Simulation summary

Compound & Space group & System & Functional & Remark & Result \\
\hline
LaZnIn & P6$_3$mc & - & WC & - & density of states within about 0.2 eV of the Fermi level 0.177 states/eV per atom \\
In$_2$GeS$_5$ & P1 & - & DFT (r2SCAN) & - & formation energy -0.5 eV per atom \\
GeAsS$_3$ & C2/m & - & r2SCAN+rVV10 & - & formation energy -0.3 eV per atom \\
Mg$_2$PbZnS$_4$ & P3m1 & - & DFT (r2SCAN) & - & formation energy -1.1 eV per atom \\
MnHg$_3$Se$_4$ & P-43m & +1% biaxial strain in (111), no Poisson relaxation & DFT (PBEsol) & - & mean distance to the nearest neighbour 2.572 Å; shortest distance from Mn to its first shell of neighbours 2.507 Å; longest distance from Mn to its first shell of neighbours 2.512 Å \\
WIrNi$_2$Ge$_2$ & P4mm & - & hybrid DFT (HSE06) & - & formation energy 0.0 eV per atom \\
Sc$_4$CdCu$_2$Zn & R-3m & under biaxial strain of -1.5% in the (0001) plane & hybrid DFT (HSE06) & - & calculated band gap 0.0 eV \\
Co$_4$AgRu$_5$ & P4/mmm & uniaxial [100] strain of -1% & hybrid DFT (HSE06) & doubtful & net magnetic moment 1.7 μB per atom \\
YCuPb & P63/mmc & - & DFT (r2SCAN) & without LO-TO splitting & highest zone-center phonon frequency 184 cm⁻¹ \\
UIr$_2$Ge$_2$ & I4/mmm & under biaxial strain of +2% in the (001) plane & HSEsol & not the ground state & calculated band gap 0.0 eV \\
Hf2VS2Se4 & Cm & +2% biaxial strain in the (001) plane, other dimensions held & r2SCAN+D3(BJ) & - & mean distance to the nearest neighbour 2.534 Å; shortest distance from Se to its first shell of neighbours 2.488 Å; longest distance from Se to its first shell of neighbours 2.768 Å \\
MoPtTi & Cmmm & - & DFT (r2SCAN) & - & density of states within about 0.2 eV of the Fermi level 0.852 states/eV per atom \\
Zr$_4$N$_2$O$_5$ & I4cm & under biaxial strain of +1% in the (110) plane & DD-r2SCANH & - & calculated smallest direct gap 4.142 eV \\
Mn$_8$Te$_3$Se$_5$ & Cm & - & rVV10 & not the ground state & density of states within about 0.4 eV of the Fermi level 0.867 states/eV per atom; spin polarisation near the Fermi level 6.38 %; shear modulus (Hill average) 11.98 GPa; Young's modulus (Hill average) 31.54 GPa; largest spin moment on one atom 2.926 μB; Poisson's ratio (Hill average) 0.316 \\
VTe & Cmcm & - & DFT (PBEsol) & - & highest zone-centre vibration of the computed cell 243.7 cm⁻¹; largest spin moment on one atom 1.853 μB \\
BaAgAl$_2$ & R-3m & - & hybrid DFT (HSE06) & - & formation energy -0.2 eV per atom \\
SnAu$_2$Cl$_8$ & P-1 & - & HSE06+D3(BJ) & doubtful: it includes the strain energy of another functional's geometry & formation energy -0.5 eV per atom \\
C$_8$H$_6$N$_2$O$_2$S$_4$ & P-1 & P = 1.5 GPa & r2SCAN+rVV10 & - & mean electron effective mass 0.76 electron masses \\
Mn$_2$Al & I4/mmm & under biaxial strain of +1% in the (110) plane & optPBE-vdW & - & volume 12 Å³ per atom \\
ScMnC2 & P4/nmm & - & PET-OMat-S (machine-learned potential) & - & shear modulus (Hill average) 90.95 GPa; Young's modulus (Hill average) 236.7 GPa; elastic constant C11 285.6 GPa; elastic constant C12 147.6 GPa; elastic constant C13 121.2 GPa; elastic constant C33 458.3 GPa \\
TaP & I4$_1$md & under biaxial strain of -1.5% in the (100) plane & vdW-DF-cx & - & energy relative to the unstrained cell 7.654 meV/atom; mean in-plane stress, positive in tension -5.343 GPa \\
NaGaS$_2$ & I-42d & - & DFT (r2SCAN) & - & hole mass (harmonic mean over directions) 0.685 m_e \\
C5H4N2O3Se2 & P-1 & at 2 GPa & HSE06+D3 & - & calculated band gap 2.9 eV \\
LuFeSi & P4/nmm & - & DFT (PBEsol) & - & formation energy -0.7 eV per atom \\
Zn3Ga3Si2TaO14 & P321 & on the lattice of Zn3Al3Si2TaO14 & DFT (PBEsol) & - & calculated band gap 3.0 eV \\
C$_5$H$_5$Br$_2$N & Pca2$_1$ & - & r2SCAN+D3(BJ) & - & longest distance from N to its first shell of neighbours 1.058 Å \\
ZrCoSi & Pnma & +2.4% biaxial strain in the (010) plane, other dimensions held & DFT (r2SCAN) & - & calculated band gap 0.0 eV \\
V2Al & I4/mmm & - & PET-OMat-S (machine-learned potential) & - & lowest optical phonon at the zone centre (negative if imaginary) 259.5 cm⁻¹ \\
LiAg$_2$NbSe$_4$ & P-42m & - & DFT (r2SCAN) & - & shear modulus (Hill average) 8.21 GPa; Young's modulus (Hill average) 21.16 GPa; elastic constant C11 47.15 GPa; elastic constant C12 8.45 GPa; elastic constant C13 4.18 GPa \\
Ni2CdZnSe4 & I-42m & - & PET-OMat-S (machine-learned potential) & - & shear modulus (Hill average) 12.17 GPa; Young's modulus (Hill average) 34.22 GPa; elastic constant C11 79.31 GPa; elastic constant C12 60.90 GPa; elastic constant C13 55.96 GPa; elastic constant C33 59.24 GPa \\
Ni$_{12}$AlSb$_3$ & P4/mmm & - & DFT (r2SCAN) & - & elastic constant C33 271.1 GPa; elastic constant C44 100.2 GPa; Poisson's ratio (Hill average) 0.308; longitudinal speed of sound in a polycrystal 5.702 km/s; transverse speed of sound in a polycrystal 3.002 km/s; elastic Debye temperature 434.7 K \\
YPd$_2$Al$_3$ & P6/mmm & - & DFT (PBEsol) & - & elastic constant C33 257.6 GPa; elastic constant C44 71.77 GPa; Poisson's ratio (Hill average) 0.262; longitudinal speed of sound in a polycrystal 5.938 km/s; transverse speed of sound in a polycrystal 3.373 km/s; elastic Debye temperature 432.6 K \\